First-principles data

crystal; system; theory; remark; Ti seg. energy vs. mid-film position (favorable when negative) [eV per Ti]
freestanding Hf0.5Zr0.5O2 membrane with (100) faces and 6 cation layers, derived from the polar oIII polymorph (Pca2_1); polar axis c, Hf and Zr in alternate planes, 1×2 cell, bare, doped with 1 Ti for Hf per 51 Å² cell, dopants in the second cation layer at the face with the lower vacuum level before doping; r²SCAN+rVV10; "this method missed its lab check; the doped film is only metastable with the dopants in the middle"; -0.024
substrate-free HfO2 film 6 cation layers thick, cut parallel to the (001) plane of the monoclinic P21/c crystal; 2×1 cell, bare, doped with 1 Ti for Hf per 53 Å² cell, dopants in the second cation layer; PBEsol on r²SCAN+rVV10 geometries; the same calculation in r2SCAN+rVV10 missed its lab check; -0.138